Computed values

compound	case	theory	remark	result
amorphous HfO2 with 6.7×10¹⁴ OH/cm²	reaction O-H* + HfCp2Me2 → O-Hf(C5H5)Me2* + CpH (HfCp2Me2 = bis(cyclopentadienyl)dimethylhafnium) at a full inhibitor layer of butanethiol (bound by BuSH + OH* → C4H9S* + H2O; 3.3 per nm²), in-plane cell area 1.19 nm²	r2SCAN+rVV10	a surface atom is drawn up, over an unknown barrier; an unconfirmed saddle; one patch of a glass that a learned potential made	atoms-in-molecules (AIM) charge of the reacting O atom at the transition state -1.28 e; atoms-in-molecules (AIM) charge of the reacting H atom at the transition state 0.41 e; atoms-in-molecules (AIM) charge of the reacting Hf atom at the transition state 2.28 e; atoms-in-molecules (AIM) charge of the reacting C atom at the transition state -0.21 e
amorphous Al2O3 with 7.2×10¹⁴ OH/cm²	reaction O-H* + MoO2Cl2 → O-MoO2Cl* + HCl at a full inhibitor layer of 1,2,4-triazole (bound by triazole + OH* → C2H2N3* + H2O; 2.7 per nm²), less one molecule per cell,, in-plane cell area 1.11 nm²	r2SCAN+rVV10	one patch of a glass that a learned potential made; the slab has a lower form	atoms-in-molecules (AIM) charge of the reacting O atom at the transition state -1.26 e; atoms-in-molecules (AIM) charge of the reacting H atom at the transition state 0.52 e; atoms-in-molecules (AIM) charge of the reacting Mo atom at the transition state 2.57 e; atoms-in-molecules (AIM) charge of the reacting Cl atom at the transition state -0.65 e
amorphous SiO2 with 4.1 OH per nm²	reaction O-H* + AlMe3 → O-AlMe2* + CH4 (AlMe3 = trimethylaluminium) at a full inhibitor layer of bis(dimethylamino)dimethylsilane (bound by SiMe2(NMe2)2 + H* → SiC4H12N* + C2H7N; 2.1 per nm²), 1.45 nm² cell	r2SCAN+rVV10	one patch of a glass that a learned potential made; the slab has a lower form	atoms-in-molecules (AIM) charge of the reacting O atom at the transition state -1.58 e; atoms-in-molecules (AIM) charge of the reacting H atom at the transition state 0.56 e; atoms-in-molecules (AIM) charge of the reacting Al atom at the transition state 2.42 e; atoms-in-molecules (AIM) charge of the reacting C atom at the transition state -0.70 e